DFT results

Formula & Space group & System & Method & Remark & Result \\
\hline
PrZnSbO & P4/nmm & (101) surface, ending in Pr over ZnO & DFT-r2SCAN & - & vertical relaxation of surface praseodymium (negative towards the centre of the slab) -0.31 Å \\
Ag$_{2}$Cl$_{6}$Rh & R$\bar{3}$ & - & r²SCAN+rVV10 & - & net magnetization 0.058 T; spin polarization of the density of states at the Fermi level -85 % \\
(110) CFeGaY$_{2}$ surface & P4/mmm & terminated by a half-occupied layer of Y, with FeGaC beneath & DFT-r2SCAN & - & Fe magnetic moment (topmost sites, within atomic spheres) 2.21 Bohr magnetons \\
Cd2ZnS3 & Imm2 & S vacancy, site 2b at 0 0.5 0.72 & r²SCAN with HSE06 band edges & further charges may be stable & (2+/0) thermodynamic transition level above the valence band edge 1.43 eV; (2+/0) thermodynamic transition level below the conduction band edge 0.93 eV \\
Mn & P4132 & (110) surface, ending in half a plane of Mn over Mn & DFT-r2SCAN & - & Mn magnetic moment (topmost sites, within atomic spheres) 4.17 Bohr magnetons \\
Ca$_{2}$O$_{4}$Sn & Pbam & $\mathrm{Cl_{O}}$, 4g (0.23, 0.05, 0) & r²SCAN with HSE06 band edges & further charges may be stable & number of unpaired electrons per defect of charge +1 0.00; number of unpaired electrons per defect of charge 0 1 \\
Ba$_{2}$Ga$_{2}$MgP$_{4}$ & C2/m & $\mathrm{Si_{Ga}}$ & DFT-HSE06 & - & (1+/0) thermodynamic transition level above the valence band edge 0.90 eV; (1+/0) thermodynamic transition level below the conduction band edge 0.01 eV \\
α-GaN & - & $\mathrm{Zn_{Ga}}$-$\mathrm{Ca_{Ga}}$ & DFT-HSE06 & the host may rearrange around Ca_Ga–Zn_Ga(+1) & net magnetic moment of the defect with charge +1 1 Bohr magnetons \\
ZrNi4In & F-43m & - & DFT-r2SCAN & - & V/N 13.5 Å^3/atom \\
orthorhombic GaLaO$_{3}$ & Pnma & $\mathrm{V_{La}}$ & r²SCAN with HSE06 band edges & - & (1+/2-) thermodynamic transition level above the valence band edge 1.14 eV; (1+/2-) thermodynamic transition level below the conduction band edge 4.28 eV; (2-/3-) thermodynamic transition level above the valence band edge 1.38 eV; (2-/3-) thermodynamic transition level below the conduction band edge 4.04 eV \\
La$_{2}$O$_{7}$Ti$_{2}$ & P2$_{1}$ & $\mathrm{V_{La}}$, Wyckoff site 2a, x = 0.23, y = 0.59, z = 0.4 & r²SCAN with HSE06 band edges & further charges may be stable & (3+/2+) thermodynamic transition level above the valence band edge 0.43 eV; (3+/2+) thermodynamic transition level below the conduction band edge 4.05 eV; (2+/1+) thermodynamic transition level above the valence band edge 0.95 eV; (2+/1+) thermodynamic transition level below the conduction band edge 3.54 eV; (1+/1-) thermodynamic transition level above the valence band edge 1.01 eV; (1+/1-) thermodynamic transition level below the conduction band edge 3.47 eV \\
SrFe2P2 & I4/mmm & - & DFT-r2SCAN & - & Fe–P nearest-neighbor distance 2.29 Å; Sr–P nearest-neighbor distance 3.24 Å \\
GeIrSe & P2$_{1}$ & small electron polaron & DFT-r2SCAN & no self-trapped carrier was found & trapping energy E$_{trap}$ 0.00 eV \\
(001) CaNiO$_{8}$P$_{2}$Sr surface & P$\bar{1}$ & Ni-terminated, with O beneath, from the bulk band edges & DFT-HSE06 & - & conduction band minimum below the vacuum level 1.80 eV \\
Al$_{2}$O$_{3}$ & - & diffusion of interstitial Pt, corundum, charge state +2, unpaired electrons: 2 & RPA+ on HSE06's orbitals & If the spin changes on the way, to 0 unpaired electrons, the barrier in r2SCAN could be as low as 1.50 eV; If the spin changes on the way, to 0 unpaired electrons, the barrier in HSE06 could be as low as 1.47 eV; this method missed its lab check & 3D migration barrier 2.86 eV \\
KNdS2 & R-3m & Co on Nd's site & r²SCAN+rVV10 with HSE06 band edges & - & ZPL energy for electron capture by the 0 charge state 2.15 eV; relaxation energy for electron capture in charge state 0 0.67 eV; mean phonon energy ħω for electron capture at q = 0 21 meV; lower limit on the Huang–Rhys factor for electron capture by a center of charge 0 31.4; classical electron capture barrier ΔE$_{b}$ (initial charge 0) 0.82 eV; vertical emission energy for radiative electron capture by the 0 state 1.48 eV \\
Mo$_{9}$Se$_{11}$ & P6$_{3}$/m & dilute-limit Si incorporation & DFT-r2SCAN & it replaces Se; with a chemical potential of -1.12 eV for the replaced atom & E$_{sol}$ relative to the pure solute element 0.91 eV \\
chalcopyrite CuBSe2 & I-42d & As on Se's site, in the growth that favours it most & r²SCAN with HSE06 band edges & - & E$_{form}$ (E$_{F}$ at midgap) 0.38 eV \\
cassiterite (O$_{2}$Sn) & - & $\mathrm{Nb_{Sn}}$ & r²SCAN with HSE06 band edges & further charges may be stable & number of unpaired electrons per defect of charge +1 0.00; number of unpaired electrons per defect of charge 0 1 \\
C$_{20}$H$_{14}$O$_{2}$ & P$\bar{1}$ & $\mathrm{Cl_{O}}$, reservoirs: phases into which the host would decompose & r²SCAN+rVV10 with HSE06 band edges & further charges may be stable & E$_{f}$(q = +1, E$_{F}$ = E$_{VBM}$) -0.42 eV; E$_{f}$(q = 0, E$_{F}$ = E$_{VBM}$) 0.88 eV; E$_{f}$(q = -1, E$_{F}$ = E$_{VBM}$) 5.01 eV \\
MgZnO2 & R-3m & (10-17) surface, ending in half a plane of Zn over O & DFT-r2SCAN & - & γ$_{surf}$ 1.42 J m-2 \\
Ca4Bi2O & I4/mmm & - & r²SCAN+rVV10 & - & ΔE$_{f}$ -1.76 eV/atom \\
Ca4Si2O7F2 & P21/c & Ca vacancy, site 4e at 0.33 0.14 0.92 & r²SCAN with HSE06 band edges & further charges may be stable & ZPL energy for electron capture by the -1 charge state 4.05 eV; relaxation energy for electron capture in charge state -1 1.43 eV; mean phonon energy ħω for electron capture at q = -1 71 meV; lower limit on the Huang–Rhys factor for electron capture by a center of charge -1 20.0; classical electron capture barrier ΔE$_{b}$ (initial charge -1) 1.20 eV; vertical emission energy for radiative electron capture by the -1 state 2.62 eV \\
Al$_{4}$Se$_{7}$Sn & Pc & $\mathrm{Se_{Sn}}$ & DFT-HSE06 & further charges may be stable & (2+/1+) thermodynamic transition level above the valence band edge 0.38 eV; (2+/1+) thermodynamic transition level below the conduction band edge 2.83 eV; (1+/0) thermodynamic transition level above the valence band edge 0.61 eV; (1+/0) thermodynamic transition level below the conduction band edge 2.60 eV; (0/2-) thermodynamic transition level above the valence band edge 1.51 eV; (0/2-) thermodynamic transition level below the conduction band edge 1.70 eV \\